| Compound | Symmetry | System | Method | Remark | Result |
|---|---|---|---|---|---|
| Co7Al12 | P-1 | Ge substituting for Al (site 4 of 6), 1 in 24 | MS1 | - | density of states within about 0.4 eV of the Fermi level 0.452 states/eV per atom |
| Ge₅SnV₃ | C2, monoclinic | - | r2SCAN | - | density of states within about 0.4 eV of the Fermi level 0.518 states/eV per atom; shear modulus (Hill average) 95.35 GPa; Young's modulus (Hill average) 232.2 GPa; energy of mixing from VGe2 and VSn2 in the P6222 structure 44.58 meV/atom; Poisson's ratio (Hill average) 0.218; longitudinal speed of sound in a polycrystal 5.874 km/s |
| Ba₂Bi₃Pd₄Sb | C222, orthorhombic | point defect Ge_Bi (4-fold site), site fraction 1/9 | HSE06 | - | density of states within about 0.4 eV of the Fermi level 0.424 states/eV per atom |
| Pt7Zn2 | P-31m | - | HSE06 | - | density of states within about 0.4 eV of the Fermi level 0.553 states/eV per atom; shear modulus (Hill average) 73.81 GPa; Young's modulus (Hill average) 200.7 GPa; elastic constant C11 360.7 GPa; elastic constant C12 171.6 GPa; elastic constant C13 181.1 GPa |
| CO₃Zr₈ | C2/m, monoclinic | - | PBEsol | - | density of states within about 0.4 eV of the Fermi level 0.687 states/eV per atom |
| N₅V₂W₃ | P6̄m2, hexagonal | point defect Sn_V, site fraction 1/8 | r2SCAN+D3(BJ) | doubtful: the cells may differ in a second way, such as a distortion that only some of them made, so their differences needn't come from the stated change | density of states within about 0.4 eV of the Fermi level 0.383 states/eV per atom |
| PdRu₃Sc₄ | P4/mmm, tetragonal | - | HSE06 | - | density of states within about 0.4 eV of the Fermi level 0.400 states/eV per atom |
| ω-B₂W | - | point defect Fe_W, site fraction 1/16 | HSE06 | - | density of states within about 0.4 eV of the Fermi level 0.215 states/eV per atom; spin polarisation near the Fermi level -2.18 %; net spin moment of the cell 2.936 μB; largest spin moment on one atom 3.110 μB |
| AgAl₆Ga₄Li₆Pd | P6̄2m, hexagonal | - | PBEsol | - | density of states within about 0.4 eV of the Fermi level 0.284 states/eV per atom; shear modulus (Hill average) 35.60 GPa; Young's modulus (Hill average) 90.61 GPa; elastic constant C11 150.8 GPa; elastic constant C12 37.08 GPa; elastic constant C13 30.88 GPa |
| B₂MoNi | Pnma, orthorhombic | - | r2SCAN+rVV10 | - | density of states within about 0.4 eV of the Fermi level 0.268 states/eV per atom |
| AlCo₃NbNi₃ | Amm2, orthorhombic | point defect Ge_Al, site fraction 1/4 | r2SCAN+rVV10 | - | density of states within about 0.4 eV of the Fermi level 0.701 states/eV per atom; spin polarisation near the Fermi level -42.65 %; net spin moment of the cell 15.1 μB; largest spin moment on one atom 1.422 μB |
| GeHf₂ | I4/mcm, tetragonal | point defect Pd_Ge, with 12.5% palladium | PBEsol | - | density of states within about 0.4 eV of the Fermi level 0.625 states/eV per atom |
| C₇Hf₅Ta₂ | C2/m, monoclinic | point defect v_C⁰ (site 1 of 4), simulation box of 42 atoms | r2SCAN | - | density of states within about 0.4 eV of the Fermi level 0.218 states/eV per atom |
| S₅Sc₅Se | P1̄, triclinic | point defect Al_Sc (site 2 of 3), site fraction 1/15 | HISS | - | density of states within about 0.4 eV of the Fermi level 0.293 states/eV per atom |
| AgIn₃La₃Rh₂ | P31m, trigonal | point defect v_La⁰, simulation box of 27 atoms | HSE06 | - | density of states within about 0.4 eV of the Fermi level 0.520 states/eV per atom |
| CuLa₃ | P4/mmm, tetragonal | point defect Y_La (12-fold site), site fraction 1/24 | r2SCAN | - | density of states within about 0.4 eV of the Fermi level 1.338 states/eV per atom |